{"formula": "hexagonal YMgGe", "sg": "P6̄2m", "xc": "r2SCAN", "largest atomic moment [μB]": 0.28, "magnetisation [T]": 0.16, "size of the spin polarisation at Fermi level [%]": 13, "lead of parallel spins over the best other order [meV per magnetic atom]": 39}
{"formula": "monoclinic Na₁₄Cu₇Ti₅Sn₂O₂₈", "sg": "C2/m", "xc": "a learned potential, harmonic, on a structure that the potential relaxed and DFT didn't", "lowest optical phonon at Γ (negative if imaginary) by a learned potential [cm⁻¹]": 94, "highest phonon at Γ without the LO shift by a learned potential [cm⁻¹]": 672, "lowest phonon among the waves that double the cell (negative if imaginary) by a learned potential [cm⁻¹]": 56, "most imaginary phonon (negative, or 0 if there is none) by a learned potential [cm⁻¹]": 0, "top of the phonon spectrum by a learned potential [cm⁻¹]": 699, "mean phonon frequency by a learned potential [cm⁻¹]": 329}
{"formula": "rhombohedral Sr₄Ta₃VO₁₂", "sg": "R3̄", "xc": "r2SCAN", "least plasma energy over polarisations [eV]": 1.10, "ratio of the second-greatest to the greatest of the three principal plasma energies": 1, "share of sunlight that a flat surface absorbs [%]": 73, "transmittance of daylight through a film 200 nm thick [%]": 8, "plasmonic quality −ε1/ε2 at 555 nm": 0.00, "reflectance at 555 nm [%]": 9}
{"formula": "monoclinic BiAsO₃(001)", "sg": "Cc", "xc": "r2SCAN", "remark": "may be polar", "surface energy [J/m2]": 0.53}
{"formula": "tetragonal FeNi₂", "sg": "I4/mmm", "xc": "PBEsol", "phonon-limited resistivity at 300 K along the best direction [μΩ cm]": 2.47, "mean spin polarisation of a current that phonons alone scatter [%]": 81, "size of the mean spin polarisation of a current that phonons alone scatter [%]": 81, "largest spin polarisation along any direction of a current that phonons alone scatter [%]": 91}
{"formula": "cubic TiAuGa", "sg": "F4̄3m", "case": "temperature: 300, bands: hse06, carriers: holes, doping: 19", "xc": "phonons at Γ and the response to a field (r2SCAN)", "static permittivity, as AMSET was given it": 26.0, "polar phonon's effective energy [meV]": 30}
{"formula": "orthorhombic Al₂Si", "sg": "Immm", "xc": "G0W0@r2SCAN", "lifetime of electrons at 2 eV by G0W0 [fs]": 15.4, "inelastic mean free path of electrons at 2 eV by G0W0 [nm]": 25.9, "inelastic mean free path of electrons at 5 eV by G0W0 [nm]": 4.2, "lifetime of holes at 2 eV by G0W0 [fs]": 12.1, "inelastic mean free path of holes at 2 eV by G0W0 [nm]": 17.6}
{"formula": "cubic PaS", "sg": "Fm3̄m", "xc": "r2SCAN", "density [g/cm³]": 10.38, "energy above competing phases [meV/atom]": -80, "cohesive energy [eV/atom]": 6.33, "states at Fermi level [per eV per atom]": 1.89}